First-principles data

| formula | space group | system | functional | remark | result |
|---|---|---|---|---|---|
| K2CdF2Br2 | P4/mmm | - | rev-vdW-DF2 | - | hole eff. mass (directional harmonic avg.) 0.947 m0 |
| ordered PbZr$_{0.5}$Ti$_{0.5}$O$_3$ | Pmm2, no. 25 | - | DFT-LDA | doubtful: the cell's symmetry or starting geometry may have kept it from a lower structure | hole eff. mass (directional harmonic avg.) 0.495 m0 |
| ordered Ge$_{0.25}$Si$_{0.75}$O$_2$ | Cmmm, no. 65 | ε$_{biax}$ = -1.6% in the (001) plane | TPSS | - | hole eff. mass (directional harmonic avg.) 1.200 m0; strain energy 7.119 meV per atom; average in-plane normal stress (+ tensile, − compressive) -8.500 GPa |
| ordered Mg$_{0.5}$Zn$_{0.5}$O | R3m, no. 160 | under 4 GPa pressure | r2SCAN meta-GGA | - | hole eff. mass (directional harmonic avg.) 0.923 m0 |
| ordered In$_{0.4}$Ga$_{0.6}$P$_{0.2}$As$_{0.8}$ | R3m, no. 160 | under 4 GPa pressure | DFT (PBEsol) | doubtful: the gap is so narrow that the bands may be inverted | hole eff. mass (directional harmonic avg.) 0.074 m0 |
| Sc$_2$MgHfO$_6$ | R-3, no. 148 | under 3 GPa pressure | DFT (PBEsol) | doubtful | hole eff. mass (directional harmonic avg.) 2.405 m0 |
| ordered Cd$_{0.5}$Zn$_{0.5}$S$_{0.5}$Se$_{0.5}$ | Pmm2, no. 25 | ε$_{biax}$ = +1.6% in the (001) plane | DFT-LDA | - | hole eff. mass (directional harmonic avg.) 0.183 m0 |
| ordered W$_{0.25}$Mo$_{0.75}$Se$_{0.75}$S$_{0.75}$Te$_{0.5}$ | Pm, no. 6 | - | PBE+D3(BJ) | - | hole eff. mass (directional harmonic avg.) 3.179 m0 |
| Al$_2$S$_3$ | Cc, no. 9 | ε$_{biax}$ = -1.5% in the (001) plane | DFT (PBEsol) | - | hole eff. mass (directional harmonic avg.) 1.345 m0; strain energy 2.343 meV per atom; average in-plane normal stress (+ tensile, − compressive) -1.173 GPa |
| La$_4$Y$_2$O$_9$ | R3, no. 146 | ε$_{biax}$ = +1% in the (0001) plane | DFT (PBE) | doubtful | hole eff. mass (directional harmonic avg.) 2.871 m0 |
| ordered Ge$_{0.2}$Si$_{0.8}$C | I-4, no. 82 | uniaxial strain ε = -1% along [110] | DFT (PBE) | - | hole eff. mass (directional harmonic avg.) 0.495 m0 |
| AlCd$_2$InO$_5$ | P6$_3$/mmc, no. 194 | - | mBJ | - | hole eff. mass (directional harmonic avg.) 2.255 m0 |
| perovskite CaHfO$_3$ | - | ε$_{biax}$ = +0.5% in the (100) plane | DFT-LDA | - | hole eff. mass (directional harmonic avg.) 0.801 m0; strain energy 0.526 meV per atom; average in-plane normal stress (+ tensile, − compressive) 1.633 GPa |
| Mn$_3$SO$_6$ | R3, no. 146 | - | DFT (PBEsol) | doubtful | hole eff. mass (directional harmonic avg.) 6.668 m0 |
| A-type Sc$_2$O$_3$ | - | - | r2SCAN meta-GGA | - | hole eff. mass (directional harmonic avg.) 0.841 m0 |
| Sc2InAl2N5 | C2/m | - | rev-vdW-DF2 | - | hole eff. mass (directional harmonic avg.) 0.504 m0 |